Simulation summary

At the SevenNet-l3i5 (machine-learned potential) level, TiNb<sub>2</sub>Mn<sub>3</sub> in P4/mmm shows a min. optical phonon freq. at Γ (imag. as negative) of 80.64 cm^-1.
According to PET-OMAD-S (machine-learned potential), Na<sub>4</sub>CaSb<sub>2</sub> in R-3m has a min. optical phonon freq. at Γ (imag. as negative) of 61.66 cm^-1.
According to MACE-MPA-0 (machine-learned potential), Y2Ga in I4/mcm has an E<sub>f</sub> of -0.5 eV per atom.
At the vdW-DF2 level, GaSb (+6.75% shear strain between [110] and [001]) shows a strain energy per atom of 11.84 meV/atom and a σ<sub>shear</sub> of 1.761 GPa.
According to HISS, Nb4SiCN2 in Pmm2 has an electronic density of states near the Fermi level (within about 0.2 eV) of 0.226 states/eV per atom.
At the WC level, half-Heusler TiPdGe shows an electron effective mass m* of 1.15 m₀.
At the PBEsol level, Rh<sub>4</sub>Fe in I4/m (remark: not the ground state) shows a min. optical phonon freq. at Γ (imag. as negative) of 159.9 cm^-1.
According to PBEsol, NaSbS in P21/m has an E<sub>f</sub> of -0.6 eV per atom.
At the r2SCAN level, TiNb<sub>5</sub>W<sub>2</sub>Al<sub>4</sub> in I4mm shows an electronic density of states near the Fermi level (within about 0.4 eV) of 0.680 states/eV per atom.
According to PBEsol, AgZn<sub>5</sub> in P-62m (remark: without LO-TO splitting) has a highest optical phonon frequency at Γ of 214 cm^-1.
At the LDA level, Ru<sub>4</sub>PtNi in Cmmm (remark: doubtful: it includes the strain energy of another functional's geometry) shows an E<sub>f</sub> of 0.1 eV per atom.
In experiments on Ag0.5In0.5ZnS2 (alloy), the optical gap is 1.95 eV (solid solution of ZnS and AgInS2). At the HISS level, AgZn<sub>2</sub>InS<sub>4</sub> in I-42m shows a theoretical E<sub>gap</sub> of 2.8 eV.